When Cl substituting for O (site 2 of 4) in Sc3AlO6 (space group Cmc21) (1 in 24) is calculated with DD-r²SCANH, the computed maximum gap around the Fermi energy is 5.687 eV, the computed electronic gap between occupied and empty levels is 0.816 eV, the net spin magnetic moment per cell is 1 μ_B and the maximum local spin moment is 0.190 μ_B.
When a Va_Al^{0} center (next to 2 As and 2 Sb) in In3Al2AsSb4 (space group Imm2) (30-atom cell) is calculated with r²SCAN (remark: doubtful: the moment doesn't fit the electron count, so bands are partly filled on this k-mesh), the net spin magnetic moment per cell is 1.138 μ_B and the maximum local spin moment is 0.202 μ_B.
We ran r²SCAN+SOC on Pt5Cu (space group P4/mmm) (remark: doubtful: it includes the strain energy of another functional's geometry) and found that its formation energy from the elements is -0.04 eV per atom.
When the (010) surface plane of scandium palladium phosphide (ScPdP) (space group Pnma) (7.6 Å film) is calculated with BLYP, the electron affinity χ is 3.55 eV.
We ran r²SCAN on a (100)-oriented film of rubidium gold copper telluride (Rb2AuCuTe2) (about 8 Å thick (on the ordered crystal's own axes), with K for the outermost Rb) (remark: doubtful) and found that its absorptance of the freestanding film at 589 nm is 4.798 %.
When CdZn4Se2Te3(11-20) (space group R3m) (8.4 Å film) is calculated with PBEsol, the ionisation energy is 5.39 eV.
We ran PET-OMat-S (machine-learned potential) on Mn4Ir2Co4CuAuAl4 (space group I-42m) and found that its aggregate shear-wave velocity V_S is 2.704 km/s and its Θ_D (elastic) is 383.5 K.
When the Mg-In-Cd compound Mg4In3Cd (space group P4/mmm) is calculated with rMGGAC, the D(E) averaged from about 0.4 eV below to about 0.4 eV above E_F is 0.355 states/eV per atom.
When the (10-10) surface of ZrNi3Zn2 (space group P-3m1) (7.2 Å film) is calculated with r²SCAN, the D(E) averaged from about 0.2 eV below to about 0.2 eV above E_F is 0.564 states/eV per atom.
When cesium zinc indium chloride (CsZnInCl6) (space group P312) is calculated with r²SCAN+SOC (remark: doubtful: it includes the strain energy of another functional's geometry), the formation energy from the elements is -1.61 eV per atom.
When an As_P center (next to 3 Hf, 1 Sc and 2 Y) in yttrium scandium hafnium phosphide (YScHf2P4) (space group P2/m) (1 in 16) is calculated with r²SCAN, the lattice parameter a is 6.543 Å, the unit-cell parameter b is 3.785 Å, the c-axis length is 6.601 Å, the average distance from the impurity site to the 6 nearest atoms is 2.733 Å and the volumetric strain based on volume per atom is 0.588 %.
When a Ni_Zn center in wurtzite ZnTe (1 in 18) is calculated with r²SCAN, the lattice parameter a is 4.305 Å, the c-axis length is 7.074 Å, the average distance from the impurity site to the 4 nearest atoms is 2.567 Å and the volumetric strain based on volume per atom is -0.730 %.
When the Mn-Au-Cd compound MnAu6Cd2 (space group C2/m) is calculated with LDA (remark: not the ground state), the D(E) averaged from about 0.4 eV below to about 0.4 eV above E_F is 0.298 states/eV per atom, the spin polarization near E_F is -8.27 % and the maximum local spin moment is 4.026 μ_B.
We ran PBEsol on Mg2Zn4InGa3O12 (space group Pm) and found that its orientationally averaged effective hole mass (harmonic average) is 0.854 m_0 and its MgZn2In2O6–MgZn2Ga2O6 mixing energy (R3m endmembers as reference) is 43.51 meV/atom.
When a Va_W^{0} center (next to 4 Pd, 6 Pt and 2 W) in W-Pt-Pd compound W2Pt3Pd (space group Pmm2) (36-atom cell) is calculated with HISS, the D(E) averaged from about 0.4 eV below to about 0.4 eV above E_F is 0.395 states/eV per atom.
When the (110) surface plane of titanium iron cobalt antimonide (Ti2FeCoSb2) (space group I-42d) (8.3 Å film) is calculated with GAM, the work function Φ is 4.00 eV.